DFT results

Within HSE06, Cl5Rb2U [Pnma] is found to have a calculated lowest direct bandgap of 3.29 eV.

Within r²SCAN, Al3BiPd12 [P4/mmm] is found to have a 450 nm reflectance of 63 %, a 550 nm reflectance of 62 %, a 633 nm reflectance of 64 % and a 650 nm reflectance of 64 %.

Within r²SCAN, Rh2Sn3Ti3 [P-62m] is found to have a Ti 3d orbital occupancy per atom of 2.9, a Ti 3d-band center vs. EF (occupied states) of -2.03 eV, a Rh 4d orbital occupancy per atom of 8.4, a Rh 4d-band center vs. EF (occupied states) of -2.98 eV, a Sn 5s orbital occupancy per atom of 1.4 and a Sn 5s-band center vs. EF (occupied states) of -8.05 eV.

BiS3Sb3Te3 [Cm] was studied in HSE06, where its calculated lowest direct bandgap equals 0.55 eV, its calculated SOC-corrected band gap equals 0.26 eV and its calculated minimum vertical band gap in the presence of SOC equals 0.26 eV.

DyLiS2 [R-3m] was studied in r²SCAN, where its ab-plane hole mass equals 2.2 mₑ and its m*h,∥c equals 0.45 mₑ.

Within r²SCAN+rVV10 shifted to the HSE06 gap, C18H8F2S2 [P21/c] is found to have a refractive index n (λ → ∞) of 2.03, a high-frequency dielectric constant ε∞ of 4.13, a n(589 nm) of 2.16, a Δn(λ → ∞) of 0.466, a 589 nm birefringence of 0.578 and a V-number of 9.3.

Within r²SCAN, Sr2GeO4 [Pna21] is found to have an effective mass of holes in the b direction of 2.9 mₑ.

HoRbTe2 [R-3m] was studied in r²SCAN+rVV10, where its principal EFG component Vzz at the Rb site equals -3.63 ×10²¹ V/m², its EFG asymmetry parameter η at the Rb site equals 0.00, its Rb quadrupolar coupling magnitude equals 11.7 MHz, its highest nuclear quadrupole resonance frequency of rubidium equals 5.87 MHz, its principal EFG component Vzz at the Te site equals -0.64 ×10²¹ V/m² and its EFG asymmetry parameter η at the Te site equals 0.00.

Within r²SCAN, AsBTa4 [P4/mcc] is found to have a mean atoms-in-molecules (AIM) charge on Ta of 0.70 e, a mean atoms-in-molecules (AIM) charge on B of -1.53 e and a mean atoms-in-molecules (AIM) charge on As of -1.26 e.

Cl8HfLi2Sr [P-1] was studied in r²SCAN+rVV10, where its Sr quadrupolar coupling magnitude equals 49.0 MHz, its highest nuclear quadrupole resonance frequency of strontium equals 7.70 MHz, its principal EFG component Vzz at the Hf site equals 16.8 ×10²¹ V/m², its EFG asymmetry parameter η at the Hf site equals 0.42, its Hf quadrupolar coupling magnitude equals 1370 MHz and its highest nuclear quadrupole resonance frequency of hafnium equals 288 MHz.

Cl8CsNpPb2 [P-1] was studied in r²SCAN+rVV10, where its electron DOS effective mass equals 0.75 mₑ, its effective DOS Nc (T = 300 K) equals 1.6e+19 cm⁻³, its E(next same-spin CB) − E(lowest CB) equals 0.15 eV, its energy separation to the opposite-spin conduction band minimum equals 0.03 eV, its hole effective mass equals 15 mₑ and its effective hole mass for density of states calculations equals 11 mₑ.

aluminum monoselenide [C2/m] was studied in r²SCAN+rVV10, where its mean atoms-in-molecules (AIM) charge on Se equals -1.51 e.